First-principles data

According to rev-vdW-DF2, HgPNI$_{2}$ (Amm2) (at 1 GPa) (remark: doubtful) has a harmonic average of the effective mass of holes over crystal directions of 0.914 m₀.
According to PBEsol, AlBN$_{2}$ (R3m) (remark: doubtful) has a harmonic average of the effective mass of holes over crystal directions of 0.697 m₀.
According to WC, PbCu$_{2}$GeS$_{4}$ (I$\bar{4}$) (+2.4% biaxial strain in the (001) plane, other dimensions held) has a harmonic average of the effective mass of holes over crystal directions of 0.818 m₀.
At the PBEsol level, Mg7ZnO8 (P2/m) (+2.4% shear strain between [100] and [010]) (remark: doubtful) shows a harmonic average of the effective mass of holes over crystal directions of 2.295 m₀.
At the LDA level, sphalerite (zinc sulfide) (+2.4% biaxial strain in the (001) plane) shows a harmonic average of the effective mass of holes over crystal directions of 0.340 m₀ and an E(ε) − E(0) of 6.209 meV per atom. In the lab, unstrained ZnS (zincblende, F-43m) shows a hole mass of 0.59 m_e (300 K).
According to PBEsol, ZnMgSSe (P3m1) (on the lattice of CdZnSSe) has a harmonic average of the effective mass of holes over crystal directions of 0.390 m₀.
At the PBEsol level, 27R-SiC (R3m) shows a harmonic average of the effective mass of holes over crystal directions of 0.624 m₀. As measured, SiC (phase not stated) has a hole mass of 1 m_e.
According to r2SCAN+SOC, ordered Hf$_{0.5}$Ti$_{0.5}$S$_{2}$ (P$\bar{4}$m2) has a harmonic average of the effective mass of holes over crystal directions of 0.344 m₀.
According to PBEsol, Suzuki-type Li6MgCl8 (Fm-3m) (remark: doubtful) has a harmonic average of the effective mass of holes over crystal directions of 1.201 m₀.
At the PBE level, GaInO$_{3}$ (Cm) (remark: doubtful) shows a harmonic average of the effective mass of holes over crystal directions of 4.294 m₀.
According to PBEsol, Sc$_{2}$CdO$_{4}$ (Fd$\bar{3}$m) (remark: doubtful) has a harmonic average of the effective mass of holes over crystal directions of 0.860 m₀.
According to PBEsol, cesium sodium indium chloride (Fm$\bar{3}$m) (+0.8% biaxial strain in the (001) plane) (remark: doubtful) has a harmonic average of the effective mass of holes over crystal directions of 1.618 m₀.
According to PBE, GaIn2BP4 (Pm) (remark: doubtful: the gap is so narrow that the bands may be inverted) has a harmonic average of the effective mass of holes over crystal directions of 0.169 m₀.
At the PBE+D3(BJ) level, In4GaAlP6 (Cm, no. 8) shows a harmonic average of the effective mass of holes over crystal directions of 0.182 m₀.
According to PBEsol, Ca$_{2}$OF$_{2}$ (Cmmm) (on the lattice of Sr2OF2) (remark: doubtful) has a harmonic average of the effective mass of holes over crystal directions of 3.228 m₀.
At the PBE level, La2YAl3O9 (P-3m1) (-0.8% uniaxial strain along [11-20]) (remark: doubtful) shows a harmonic average of the effective mass of holes over crystal directions of 0.883 m₀.
At the PBEsol level, InKS$_{2}$ (R$\bar{3}$m) shows a harmonic average of the effective mass of holes over crystal directions of 0.666 m₀.
At the PBE+D3(BJ) level, Ba2PbSnF8 (P4mm) shows a harmonic average of the effective mass of holes over crystal directions of 1.960 m₀.
According to RPBE, magnesium orthostannate (Pbam) has a harmonic average of the effective mass of holes over crystal directions of 1.681 m₀.
According to PBEsol, ordered CdS$_{0.8}$Se$_{0.2}$ (Cm) (+3% biaxial strain in the (010) plane) has a harmonic average of the effective mass of holes over crystal directions of 0.229 m₀, an E(ε) − E(0) of 11.87 meV per atom and an average in-plane normal stress (+ tensile, − compressive) of 2.649 GPa.
According to r2SCAN, Ga$_{2}$BP$_{3}$ (Imm2) (at 5 GPa) has a harmonic average of the effective mass of holes over crystal directions of 0.250 m₀.
According to r2SCAN, LuBiTa2Se8 (Cm) has a harmonic average of the effective mass of holes over crystal directions of 0.972 m₀.
According to rev-vdW-DF2, 3R-molybdenum diselenide (-1.5% biaxial strain in the (0001) plane) has a harmonic average of the effective mass of holes over crystal directions of 1.065 m₀, an E(ε) − E(0) of 6.201 meV per atom and an average in-plane normal stress (+ tensile, − compressive) of -3.203 GPa. When MoSe2 (phase not stated) is measured, the hole mass is 0.67 m_e (monolayer, spin-resolved, lighter of two spin-split valence bands).
According to PBE, GaScYN$_{3}$ (Imm2) has a harmonic average of the effective mass of holes over crystal directions of 0.555 m₀.
At the SCAN level, Ba2Nb2O7 (Cmc21) (on the lattice of Sr2Nb2O7) shows a harmonic average of the effective mass of holes over crystal directions of 1.602 m₀.
At the PBE level, beta-Si3N4 (P63/m) (-1.6% uniaxial strain along [0001]) shows a harmonic average of the effective mass of holes over crystal directions of 1.093 m₀, an E(ε) − E(0) of 4.325 meV per atom and an applied uniaxial stress (σ > 0 for tension) of -8.095 GPa.
At the PBE+D3(BJ) level, Sn$_{3}$TiS$_{2}$Se$_{6}$ (P3m1) (remark: doubtful: the gap is so narrow that the bands may be inverted) shows a harmonic average of the effective mass of holes over crystal directions of 0.716 m₀.
According to PBEsol, YRbCs$_{2}$Cl$_{6}$ (Fm$\bar{3}$m) (remark: doubtful) has a harmonic average of the effective mass of holes over crystal directions of 2.915 m₀.
According to LAK, SnTiCd$_{2}$O$_{6}$ (R3) (+2% biaxial strain in the (0001) plane, other dimensions held) (remark: doubtful) has a harmonic average of the effective mass of holes over crystal directions of 1.583 m₀.
According to LDA, orthorhombic zinc silicon nitride (Pna2$_{1}$) (-1% uniaxial strain along [001]) has a harmonic average of the effective mass of holes over crystal directions of 1.143 m₀, an E(ε) − E(0) of 1.445 meV per atom and an applied uniaxial stress (σ > 0 for tension) of -4.165 GPa.
According to PBE, orthorhombic magnesium silicon nitride (-3% biaxial strain in the (100) plane, other dimensions held) has a harmonic average of the effective mass of holes over crystal directions of 1.336 m₀.
At the GLLB-SC level, Al$_{2}$GaInSe$_{6}$ (Cm) (+2.4% biaxial strain in the (001) plane, other dimensions held) (remark: doubtful) shows a harmonic average of the effective mass of holes over crystal directions of 0.824 m₀.